{"compound": "Al2GaC(10-11)", "space_group": "No. 194", "system": "top layer Ga, then Al and C", "method": "r2SCAN meta-GGA", "electron work function [eV]": 4.0}
{"compound": "Mn6YGe6(0001)", "space_group": "No. 191", "system": "top layer 2 Ge, then Ge", "method": "r2SCAN meta-GGA", "electron work function [eV]": 5.1}
{"compound": "HfZr4Zn5", "space_group": "P4/mmm", "system": "(001) surface, ending in Zr over Zn, Zr, Zn and Hf", "method": "r2SCAN meta-GGA", "electron work function [eV]": 4.0}
{"compound": "Eu3As2S8(0001)", "space_group": "No. 167", "system": "top layer As, then 3 S", "method": "r2SCAN+rVV10", "electron work function [eV]": 5.3}
{"compound": "monophosphate tungsten bronze W4O14P(010)", "system": "top layer W2O4 (out of W3O9), then W3O9 and W2O10P2", "method": "r2SCAN meta-GGA", "electron work function [eV]": 6.2}
{"compound": "Al2AuTi3(001)", "space_group": "No. 65", "system": "top layer AuAl2, then 3 Ti", "method": "r2SCAN meta-GGA", "electron work function [eV]": 4.6}
{"compound": "TaTi3N(110)", "space_group": "No. 221", "system": "top layer half a plane of Ti, then TiTaN", "method": "r2SCAN meta-GGA", "electron work function [eV]": 3.1}
{"compound": "Y5Ge3O", "space_group": "P63/mcm", "system": "(0001) surface, ending in Y2O over Y3Ge3", "method": "r2SCAN meta-GGA", "electron work function [eV]": 2.2}
{"compound": "Pt3Al", "space_group": "Pm-3m", "system": "(110) surface, ending in PtAl over 2 Pt", "method": "r2SCAN meta-GGA", "electron work function [eV]": 4.8}
{"compound": "Ga2Mn3Tb3Si(10-10)", "space_group": "No. 189", "system": "top layer Tb, then Ga and Mn", "method": "r2SCAN meta-GGA", "electron work function [eV]": 3.2}
{"compound": "Co2VGa", "space_group": "Fm-3m", "system": "(111) surface, ending in half a plane of Co over V", "method": "r2SCAN meta-GGA", "electron work function [eV]": 4.4}
{"compound": "IrLa8Se4S3(0001)", "space_group": "No. 166", "system": "top layer 4 Se, then 4 La", "method": "r2SCAN+rVV10", "electron work function [eV]": 5.7}
{"compound": "Co2TbB2(001)", "space_group": "No. 139", "system": "top layer Tb, then B", "method": "r2SCAN meta-GGA", "electron work function [eV]": 3.3}
{"compound": "Rh2FeS4(110)", "space_group": "No. 227", "system": "top layer FeRhS2, then S", "method": "r2SCAN meta-GGA", "electron work function [eV]": 5.4}
{"compound": "Cu3SnO4", "space_group": "Cm", "system": "(001) surface, ending in half a plane of Cu over O", "method": "r2SCAN meta-GGA", "electron work function [eV]": 5.7}
{"compound": "V4GaAlN2", "space_group": "P-6m2", "system": "(0001) surface, ending in V over N, V and Al", "method": "r2SCAN meta-GGA", "electron work function [eV]": 4.9}
{"compound": "Pt3Ge(110)", "space_group": "No. 12", "system": "top layer Pt, then Pt2Ge", "method": "r2SCAN meta-GGA", "electron work function [eV]": 5.3}
{"compound": "neptunium (Np)", "space_group": "No. 62", "system": "(001)-oriented surface, top layer Np, then Np and Np", "method": "r2SCAN meta-GGA", "electron work function [eV]": 3.5}
{"compound": "BiAuZr6(110)", "space_group": "No. 200", "system": "top layer half a plane of AuBi, then 2 Zr", "method": "r2SCAN meta-GGA", "electron work function [eV]": 3.8}
{"compound": "Nb3CoS6(10-11)", "space_group": "No. 182", "system": "top layer S, then Nb, S, S, Nb, S, S, Nb, S and Co", "method": "r2SCAN meta-GGA", "electron work function [eV]": 4.5}
{"compound": "Nb2RuPtSn2", "space_group": "I-42d", "system": "(001) surface, ending in RuPt over Nb2Sn2", "method": "r2SCAN meta-GGA", "electron work function [eV]": 4.1}
{"compound": "IrBa6O2(100)", "space_group": "No. 15", "system": "top layer 2 Ba, then Ba", "method": "r2SCAN+rVV10", "electron work function [eV]": 2.4}
{"compound": "Ir3RuLa2P4(001)", "space_group": "No. 115", "system": "top layer P, then RuIr", "method": "r2SCAN meta-GGA", "electron work function [eV]": 4.8}
{"compound": "SRO (SrRuO3)", "space_group": "No. 8", "system": "(100)-oriented surface, top layer Ru, then Sr", "method": "r2SCAN meta-GGA", "electron work function [eV]": 3.9, "expt.": "SrRuO3 (perovskite, Pnma): work function 5.2 eV"}